First-principles data

With r2SCAN, we obtain for triclinic YbSbO4 (P-1, no. 2) an abs(m_spin) on Yb (SOC) of 0.86 μ_B and a total ms (with SOC) of 0.92 μB per formula unit.
Calculations on orthorhombic Ga6MgLa (Pmm2, no. 25) with r2SCAN yield a D(EF) of 0.38 per eV per atom.
Calculations on monoclinic Fe6O5F7 (C2, no. 5) with r²SCAN+U shifted to the HSE06 gap yield a theoretical E_onset − Eg of 0.04 eV, a direct absorption onset at α = 10 μm⁻¹ of 3.17 eV, a direct absorption coefficient at 589 nm of 0.00 per μm and an ideal solar cell efficiency η (thickness L = 0.5 μm, direct absorption) of 13.7 %.
Calculations on cubic Bi6Rh7La4 (Im-3m, no. 229) with r2SCAN yield an elastic modulus c11 of 152 GPa, an elastic modulus c12 of 80.3 GPa and an elastic modulus c44 of 46.4 GPa.
Calculations on Ni5Pt6In (P2/m) with r2SCAN yield a Fermi-level density of states g(EF) in the presence of SOC of 0.86 per eV per atom.
With r2SCAN, we obtain for the 121Sb Mössbauer spectrum of RbUSbO6 (Imma) an isomeric shift of Sb referred to InSb of 8.40 mm/s, a Mössbauer quadrupole coupling of antimony of 2.37 mm/s, a principal EFG component Vzz at the Sb site of -5.40 ×10²¹ V/m² and an antimony electric field gradient (EFG) asymmetry parameter of 0.12.
With r²SCAN+rVV10, we obtain for orthorhombic Pa2Rb2Te5 (Cmce, no. 64) a Js of 0.073 T.
Calculations on orthorhombic Zn6AgCu5 (Cmmm, no. 65) with r2SCAN yield an interband imaginary permittivity ε″ at 0.5 eV of 25, an interband imaginary permittivity ε″ at 0.75 eV of 5.6, an interband imaginary permittivity ε″ at 1 eV of 2.2, an interband imaginary permittivity ε″ at 1.25 eV of 1.1, an interband imaginary permittivity ε″ at 1.5 eV of 0.60 and an interband imaginary permittivity ε″ at 2 eV of 2.7.